* RuSi4P4 (P1): r²SCAN (remark: signs depend on the cell's orientation) piezoelectric coefficient e21 0.03 C m⁻², piezoelectric coefficient e22 0.15 C m⁻², piezoelectric coefficient e23 0.14 C m⁻², piezoelectric coefficient e24 0.02 C m⁻², piezoelectric coefficient e25 0.00 C m⁻², piezoelectric coefficient e26 0.04 C m⁻²
* Ba4Nb2O9 (P63/m), niobium 3d core state, reference: niobium, in space group 229: r²SCAN binding energy relative to the valence band maximum 204.39 eV, chemical shift of the core level 2.09 eV, initial-state contribution to the binding energy shift 0.07 eV, final-state screening contribution to the chemical shift 2.02 eV
* Ca11Mn2N10 (Cm): r²SCAN spontaneous polarization Ps 26.3 μC cm⁻², ferroelectric switching barrier (upper bound) 38.1 meV/atom, potential-well depth of the polar phase (upper limit) 38.1 meV/atom, upper bound on the theoretical polarization switching field 26.4 MV/cm, energy difference ΔE (non-polar reference minus polar structure) 38.1 meV/atom
* YbCuW2O8 (P2/c), evaluated at temperature T = 300 K: r²SCAN 50% quantile of the κL-weighted phonon frequency distribution for a 100 nm grain size 56 cm^-1, 90% quantile of the κL-weighted phonon frequency distribution for a 100 nm grain size 276 cm^-1
* Ga2MoO6 (P42/mnm): r²SCAN % change in a per 1% change in cell volume 0.39, percent change in lattice parameter c per 1% change in volume 0.22
* wurtz-stannite Ag2CdSnS4: r²SCAN hole polaron binding energy (Fröhlich model) 26 meV, large-polaron binding energy for electrons 11 meV
* Bi4O7 (P-1), electrons in the conduction band: HSE06 + spin-orbit coupling Seebeck coefficient α for a doping density of 1e+18/cm³ at 300 K -535 uV/K, Seebeck coefficient α for a doping density of 1e+19/cm³ at 300 K -337 uV/K, Seebeck coefficient α for a doping density of 1e+20/cm³ at 300 K -150 uV/K, Seebeck coefficient α for a doping density of 1e+21/cm³ at 300 K -32 uV/K
* BaBi2SnS6 (R3): r2SCAN and r2SCAN+rVV10 highest linear electro-optical (Pockels) coefficient 11.2 pm/V, maximum electro-optic figure of merit n³r 325 pm/V, max. EO figure of merit n³r/εr (εr parallel to the field) 8.21 pm/V